We ran HSE06 on r2SCAN geometries on an O atom (bonded to 1 In, 2 Ga and 1 Zn; 3.97 Å from the defect) at interstitial H (charge +1; as a hydroxyl; nearest metals In at 2.5 Å, Zn at 2.5 Å, In at 2.6 Å, In at 2.8 Å and In at 3.0 Å) in a-InGaZnO (In:Ga:Zn = 4:1:1) (remark: such values missed their lab check; a learned potential made the glass) and found that its C_Q(¹⁷O) is -2.81 MHz. We ran r²SCAN on an O atom (bonded to 2 In and 2 Zn; 2.95 Å from the defect) at an O vacancy with two H 3.6 and 3.9 Å away (charge +2; as one H on metal and a hydroxyl; the missing O was bonded to 1 In and 3 Zn; the metals nearest to the vacant site are Zn at 1.7 Å, Zn at 2.2 Å, Zn at 2.2 Å, In at 2.5 Å and Zn at 3.0 Å) in a-InGaZnO (In:Ga:Zn = 2:1:3) (remark: such values missed their lab check; a learned potential made the glass) and found that its C_Q(¹⁷O) is 5.20 MHz and its ηQ is 0.26.